Calculated properties

Cd2Ga4GeAs4Se4 (space group I-4m2)
functional: r2SCAN+rVV10
density: 5.36 g/cm³
cohesive energy: 3.26 eV/atom

TiW3 (space group R-3m)
functional: r2SCAN meta-GGA
density: 15.66 g/cm³
energy above competing phases: 38 meV/atom
cohesive energy: 7.19 eV/atom
states at Fermi level: 0.71 per eV per atom

TbNi4Au (space group No. 216)
functional: r2SCAN meta-GGA
density: 11.82 g/cm³
energy above competing phases: 31 meV/atom
states at Fermi level: 0.80 per eV per atom

Sr2EuMgSi2O8 (space group P-3)
functional: r2SCAN meta-GGA
density: 4.99 g/cm³
energy above competing phases: 12 meV/atom
cohesive energy: 6.05 eV/atom

LiLa3Y3Al3Se14 (space group No. 143)
functional: r2SCAN+rVV10
density: 5.31 g/cm³
energy above competing phases: 18 meV/atom
cohesive energy: 5.02 eV/atom

KCo4Te4 (space group No. 38)
functional: r2SCAN meta-GGA
density: 5.18 g/cm³
cohesive energy: 3.42 eV/atom

ZrAsTe (space group No. 129)
functional: optB86b-vdW
density: 6.98 g/cm³
energy above competing phases: 48 meV/atom
states at Fermi level: 0.33 per eV per atom

MgMnF4 (space group Cmmm)
functional: r2SCAN+U
density: 3.57 g/cm³
energy above competing phases: 13 meV/atom

Ba2CdSe3 (space group No. 62)
functional: r2SCAN+rVV10
density: 5.56 g/cm³
energy above competing phases: -30 meV/atom
cohesive energy: 4.18 eV/atom

Cs2LiAs7 (space group R3m)
functional: r2SCAN+rVV10
density: 4.28 g/cm³
energy above competing phases: 64 meV/atom
cohesive energy: 2.85 eV/atom

lanthanum monogermanide (space group No. 63)
functional: r2SCAN meta-GGA
density: 6.50 g/cm³
energy above competing phases: 11 meV/atom
cohesive energy: 4.84 eV/atom
states at Fermi level: 0.55 per eV per atom

Sr3Ga4Al3Ge16 (space group No. 218)
functional: r2SCAN meta-GGA
density: 4.83 g/cm³
energy above competing phases: 80 meV/atom
cohesive energy: 3.64 eV/atom
states at Fermi level: 0.28 per eV per atom

Na2HgCd3Te5 (space group P-1)
functional: r2SCAN meta-GGA
density: 5.43 g/cm³
energy above competing phases: 55 meV/atom
cohesive energy: 2.17 eV/atom

LaAgSe2 (space group No. 14)
functional: r2SCAN meta-GGA
density: 6.60 g/cm³
energy above competing phases: -13 meV/atom
cohesive energy: 4.50 eV/atom

Li2SrTiS4 (space group No. 121)
functional: r2SCAN meta-GGA
density: 2.67 g/cm³
energy above competing phases: 38 meV/atom
cohesive energy: 4.42 eV/atom

Tl2InAlTe4 (space group No. 125)
functional: r2SCAN+rVV10
density: 6.88 g/cm³
energy above competing phases: 6 meV/atom
cohesive energy: 3.15 eV/atom

CaScB4 (space group P6/mmm)
functional: r2SCAN meta-GGA
density: 3.21 g/cm³
cohesive energy: 5.71 eV/atom
states at Fermi level: 0.181 per eV per atom

CsPt4HgAs (space group No. 65)
functional: r2SCAN meta-GGA
density: 12.23 g/cm³
energy above competing phases: 75 meV/atom
cohesive energy: 4.08 eV/atom
states at Fermi level: 0.74 per eV per atom

CdZn3Se4 (space group I-42m)
functional: r2SCAN+rVV10
density: 5.45 g/cm³
energy above competing phases: 7 meV/atom
cohesive energy: 2.94 eV/atom

ditantalum carbide (space group No. 166)
functional: r2SCAN+D4
density: 14.93 g/cm³
energy above competing phases: 171 meV/atom
states at Fermi level: 0.60 per eV per atom
lab value: Ta2C (hexagonal): density = 15 g/cm³ (theoretical)

Cs3Al3OSe4S (space group No. 14)
functional: r2SCAN meta-GGA
density: 3.67 g/cm³
energy above competing phases: 85 meV/atom
cohesive energy: 4.00 eV/atom

Pb4MgSeS4 (space group No. 87)
functional: r2SCAN meta-GGA
density: 6.87 g/cm³
energy above competing phases: 49 meV/atom
cohesive energy: 3.55 eV/atom

Fe5CoB2 (space group No. 59)
functional: r2SCAN meta-GGA
density: 7.58 g/cm³
energy above competing phases: 39 meV/atom
cohesive energy: 5.25 eV/atom
states at Fermi level: 0.40 per eV per atom

In3Ir4Sb3Te6 (space group R3)
functional: r2SCAN meta-GGA
density: 8.90 g/cm³
energy above competing phases: 63 meV/atom
cohesive energy: 3.95 eV/atom